Calculated properties

When Ba₂SiS₈O₂₈ (space group #14) is calculated with r2SCAN meta-GGA, the band gap pressure coefficient is 68.7 meV/GPa, the calculated ∂E_g/∂(ln V) is -1.28 eV, the calculated hydrostatic deformation potential of the lowest direct gap (dE/d ln V) is -1.28 eV and the bulk modulus is 18.7 GPa. When MnP₂S₆ (space group #146) is calculated with r²SCAN+rVV10, the band gap pressure coefficient is 24.1 meV/GPa, the calculated ∂E_g/∂(ln V) is -0.53 eV, the calculated hydrostatic deformation potential of the lowest direct gap (dE/d ln V) is -0.01 eV, the relative change in magnetic moment per unit volumetric strain, (dM/M)/(dV/V) is 0.35 and the bulk modulus is 22.0 GPa. We ran r²SCAN+rVV10 on perovskite BaZrS3 (space group Pnma) and found that its band gap pressure coefficient is -17.3 meV/GPa, its calculated ∂E_g/∂(ln V) is 1.36 eV, its calculated hydrostatic deformation potential of the lowest direct gap (dE/d ln V) is 1.36 eV and its bulk modulus is 78.5 GPa. When ordered Hf₀.₂₅Zr₀.₇₅O₂ (space group #121) is calculated with r2SCAN meta-GGA, the band gap pressure coefficient is 4.3 meV/GPa, the calculated ∂E_g/∂(ln V) is -0.80 eV and the bulk modulus is 185 GPa. We ran r2SCAN meta-GGA on Ca2YTaO6 (space group P21/c) and found that its band gap pressure coefficient is 12.4 meV/GPa, its calculated ∂E_g/∂(ln V) is -1.90 eV, its calculated hydrostatic deformation potential of the lowest direct gap (dE/d ln V) is -1.67 eV and its bulk modulus is 153 GPa. When Ag₅PS₄Cl₂ (space group #38) is calculated with r2SCAN meta-GGA, the band gap pressure coefficient is 42.5 meV/GPa, the calculated ∂E_g/∂(ln V) is -2.05 eV and the bulk modulus is 48.3 GPa. We ran r2SCAN meta-GGA on Ge₃O₄ (space group #135) and found that its band gap pressure coefficient is 27.2 meV/GPa, its calculated ∂E_g/∂(ln V) is -2.34 eV, its calculated hydrostatic deformation potential of the lowest direct gap (dE/d ln V) is -2.86 eV and its bulk modulus is 86.1 GPa. We ran r²SCAN+rVV10 on Ba₆Te₂Se₃S (space group #12) and found that its band gap pressure coefficient is -55.6 meV/GPa, its calculated ∂E_g/∂(ln V) is 2.11 eV, its calculated hydrostatic deformation potential of the lowest direct gap (dE/d ln V) is 2.06 eV and its bulk modulus is 37.9 GPa. We ran r²SCAN+U on Lu₂Co(SO₄)₂(TeO₃)₂ (space group #2) and found that its band gap pressure coefficient is -25.4 meV/GPa, its calculated ∂E_g/∂(ln V) is 0.98 eV, its calculated hydrostatic deformation potential of the lowest direct gap (dE/d ln V) is 1.25 eV, its relative change in magnetic moment per unit volumetric strain, (dM/M)/(dV/V) is -0.03 and its bulk modulus is 38.5 GPa. When Ba(OH)I·4H2O (space group P-1) is calculated with r²SCAN+rVV10, the band gap pressure coefficient is 90.1 meV/GPa, the calculated ∂E_g/∂(ln V) is -2.50 eV, the calculated hydrostatic deformation potential of the lowest direct gap (dE/d ln V) is -2.53 eV and the bulk modulus is 27.7 GPa. We ran r2SCAN meta-GGA on PdHfF₆ (space group #163) and found that its band gap pressure coefficient is -5.3 meV/GPa, its calculated ∂E_g/∂(ln V) is 0.17 eV, its calculated hydrostatic deformation potential of the lowest direct gap (dE/d ln V) is 0.22 eV, its relative change in magnetic moment per unit volumetric strain, (dM/M)/(dV/V) is -0.03 and its bulk modulus is 31.6 GPa. When C₇H₇BrN₂O (space group #2) is calculated with r²SCAN+rVV10, the band gap pressure coefficient is 0.6 meV/GPa, the calculated ∂E_g/∂(ln V) is -0.01 eV, the calculated hydrostatic deformation potential of the lowest direct gap (dE/d ln V) is -0.01 eV and the bulk modulus is 13.8 GPa. When Cs₂CeCl₆ (space group #164) is calculated with r²SCAN+rVV10, the band gap pressure coefficient is 11.6 meV/GPa, the calculated ∂E_g/∂(ln V) is -0.21 eV, the calculated hydrostatic deformation potential of the lowest direct gap (dE/d ln V) is -0.22 eV and the bulk modulus is 17.8 GPa. When C18H12N2NiS2 (space group P21/c) is calculated with r²SCAN+rVV10, the band gap pressure coefficient is -97.6 meV/GPa, the calculated ∂E_g/∂(ln V) is 1.68 eV, the calculated hydrostatic deformation potential of the lowest direct gap (dE/d ln V) is 1.43 eV, the relative change in magnetic moment per unit volumetric strain, (dM/M)/(dV/V) is -0.06 and the bulk modulus is 17.2 GPa. We ran r2SCAN meta-GGA on Tl₂Cu₂SnS₄ (space group #72) and found that its band gap pressure coefficient is -21.9 meV/GPa, its calculated ∂E_g/∂(ln V) is 0.83 eV, its calculated hydrostatic deformation potential of the lowest direct gap (dE/d ln V) is -0.40 eV and its bulk modulus is 37.8 GPa. We ran r2SCAN meta-GGA on Li4WO5 (space group P-1) and found that its band gap pressure coefficient is 5.6 meV/GPa, its calculated ∂E_g/∂(ln V) is -0.52 eV, its calculated hydrostatic deformation potential of the lowest direct gap (dE/d ln V) is -0.06 eV and its bulk modulus is 92.5 GPa. When Mg₃InGaO₆ (space group #160) is calculated with r2SCAN meta-GGA, the band gap pressure coefficient is 27.3 meV/GPa, the calculated ∂E_g/∂(ln V) is -4.09 eV, the calculated hydrostatic deformation potential of the lowest direct gap (dE/d ln V) is -3.72 eV and the bulk modulus is 150 GPa. We ran r²SCAN+rVV10 on Ba₂GaSbO (space group #11) and found that its band gap pressure coefficient is -32.6 meV/GPa, its calculated ∂E_g/∂(ln V) is 1.21 eV, its calculated hydrostatic deformation potential of the lowest direct gap (dE/d ln V) is 1.28 eV and its bulk modulus is 37.2 GPa. We ran r²SCAN+rVV10 on Cs₂ReCl₆ (space group #225) and found that its band gap pressure coefficient is -84.6 meV/GPa, its calculated ∂E_g/∂(ln V) is 1.36 eV, its calculated hydrostatic deformation potential of the lowest direct gap (dE/d ln V) is 1.03 eV, its relative change in magnetic moment per unit volumetric strain, (dM/M)/(dV/V) is 0.05 and its bulk modulus is 16.0 GPa. We ran r²SCAN+U on Mn₂VF₈ (space group #121) and found that its band gap pressure coefficient is -23.6 meV/GPa, its calculated ∂E_g/∂(ln V) is 2.83 eV, its relative change in magnetic moment per unit volumetric strain, (dM/M)/(dV/V) is 0.02 and its bulk modulus is 120 GPa. When BaLaAuTe₂S (space group #63) is calculated with r²SCAN+rVV10, the band gap pressure coefficient is -23.7 meV/GPa, the calculated ∂E_g/∂(ln V) is 1.12 eV, the calculated hydrostatic deformation potential of the lowest direct gap (dE/d ln V) is 0.56 eV and the bulk modulus is 47.3 GPa. When BaMg2BiSb (space group P3m1) is calculated with r²SCAN+rVV10, the band gap pressure coefficient is -15.8 meV/GPa, the calculated ∂E_g/∂(ln V) is 0.62 eV, the calculated hydrostatic deformation potential of the lowest direct gap (dE/d ln V) is -3.34 eV and the bulk modulus is 38.9 GPa. When C₁₄H₁₈Cu₂N₂O₁₄ (space group #2) is calculated with r²SCAN+rVV10, the band gap pressure coefficient is -85.1 meV/GPa, the calculated ∂E_g/∂(ln V) is 1.81 eV, the calculated hydrostatic deformation potential of the lowest direct gap (dE/d ln V) is 1.78 eV and the bulk modulus is 21.2 GPa. When ScPO₄·2H₂O (space group #14) is calculated with r2SCAN meta-GGA, the band gap pressure coefficient is 53.2 meV/GPa, the calculated ∂E_g/∂(ln V) is -3.06 eV, the calculated hydrostatic deformation potential of the lowest direct gap (dE/d ln V) is -3.06 eV and the bulk modulus is 57.5 GPa.